First-principles data

r2SCAN gives the (0001) surface plane of Rh2Ni3 [#166] (film 10.3 angstroms in thickness) a vacuum work function of 4.67 eV.